Computed values

Na15Sn4ReO18F2 (P2); r2SCAN+rVV10; bulk modulus B0 76 GPa
CoNi2B2 (C2/m); r²SCAN; mass per unit volume 7.92 g/cm³; energy relative to competing phases 17 meV atom⁻¹; energy of cohesion 5.55 eV per atom; electronic density of states at the Fermi level N(EF) 0.42 per eV per atom
SrLa3As3 (R3c), spin polarisation off; r²SCAN; V/N 28.6 Å³/atom
PbSnS2 (R-3m); r2SCAN+rVV10; mass per unit volume 6.42 g/cm³; energy relative to competing phases 53 meV atom⁻¹; energy of cohesion 3.73 eV per atom; electronic density of states at the Fermi level N(EF) 0.00 per eV per atom [expt.: PbSnS2 (teallite, Pnma): density 6.36 g/cm³]
HfO2 (P-31m); r2SCAN+U; calculated band gap 4.18 eV [expt.: HfO2 (phase not stated): band gap 5.65 eV (indirect)]
CaAl4As4S (R-3m); r²SCAN; mass per unit volume 3.72 g/cm³; energy relative to competing phases 305 meV atom⁻¹; energy of cohesion 3.78 eV per atom
Gd2UHfO8 (R-3m); r²SCAN; mass per unit volume 9.48 g/cm³; energy of cohesion 7.19 eV per atom
V3CrGe4 (R3); r²SCAN; mass per unit volume 7.18 g/cm³; energy relative to competing phases 75 meV atom⁻¹; energy of cohesion 4.31 eV per atom; electronic density of states at the Fermi level N(EF) 0.47 per eV per atom
SbO2F (C2/c); HSE06; calculated Eg (direct) 3.42 eV
Hf2VMn3 (P63/mmc); r2SCAN+rVV10; V/N 15.3 Å³/atom
LaHfO2(AsO4) (P-1); r2SCAN+rVV10; energy relative to competing phases 23 meV atom⁻¹
Mo2O3 (P4/mbm); r²SCAN; total magnetic moment per atom 0.00 μB per atom
Bi2CrS4 (P21/m); PET-OMat, harmonic, on a structure that the potential relaxed and DFT didn't; lowest zone-center optical phonon frequency (MLIP, imaginary shown as negative) 8 1/cm; highest Γ-point phonon frequency without LO-TO splitting (machine-learning potential) 322 1/cm; MLIP-predicted frequency of the softest cell-doubling mode (negative for an unstable mode) 4 1/cm; largest imaginary phonon frequency from a machine-learning potential (given as negative, 0 if none) 0 1/cm; maximum phonon frequency (machine-learning potential) 323 1/cm; MLIP-predicted mean phonon wavenumber 175 1/cm
Bi2NiTcO6 (R3); r2SCAN+rVV10; m_net per magnetic atom (spins free to rotate) 0.50 μ_B
KMn4Fe2O11(OH) (C2/m); HSE06; HSE06 bulk modulus 116 GPa; elastic shear modulus μ at the HSE06 level 63 GPa; elastic modulus E at the HSE06 level 161 GPa
Li2NiSn (F-43m); G0W0@HSE06 with spin-orbit coupling; E_inv (G0W0, negative for inverted bands) -1.82 eV; classification margin from one-shot GW 0.49 eV; lasting inversion energy E_inv at the G_0W_0 level -0.49 eV
CuHf2O5 (Pc); r²SCAN; calculated Eg (direct) 0.81 eV
Mg3TiO5 (P-1); r²SCAN; V/N 10.3 Å³/atom
Cu3NiO5 (P-1); r2SCAN+U; V/N 10.6 Å³/atom
Ti5B8N (R-3m); r²SCAN; calculated band gap 0.00 eV
BaCo2GeO6 (R-3c); r2SCAN+U; V/N 13.0 Å³/atom
Zr3N (Pnma), temperature: 1200; PET-MAD corrected by r2SCAN, by classical dynamics; average coefficient of linear thermal expansion between 300 K and 1200 K from MD simulations using a DFT-corrected machine-learning potential 7.7 ×10⁻⁶ K⁻¹
Mo3Mn (P4/nmm), double counting: fixed, bands: r2scan, kelvin: 600; r2SCAN+DMFT at 600 K with a fixed double counting, paramagnetic; DMFT spectral gap in the paramagnetic state 0.0 eV; largest long-lived local moment along one axis in paramagnetic DMFT 2.05 μ_B; largest instantaneous local magnetic moment along one axis from DMFT 2.76 μ_B
Y2Cr2O7 (I41/a), bands: r2scan, kelvin: 600; r2SCAN+DMFT on the frontier bands at 600 K, paramagnetic; calculated paramagnetic-state energy gap from dynamical mean-field theory applied to the frontier bands 1.2 eV; persistent local magnetic moment (frontier-band DMFT) 2 μ_B